{"formula": "Ti3TaAl2N2", "sg": "P-6m2", "xc": "r²SCAN", "formation enthalpy [eV per atom]": -1.18}